Computed values

compound	case	method	remark	result
single Nb atom on freestanding monolayer 1H-WSe2 with one W and its six coordinating Se atoms removed	-	rev-vdW-DF2 on r2SCAN+rVV10 geometries	not checked against measurements; the top is a crossing of two electronic states; the empty opening is metastable; leaving the opening costs more	barrier to pass through the sheet from where it lands 0.50 eV
gas-phase dissociation Pt(CO)2(thf) → Pt(CO)(thf) + CO	thf: tetrahydrofuran	PBE0-D3(BJ)//ωB97X-D3(BJ)	not checked against measurements	bond dissociation energy at 0 K 0.98 eV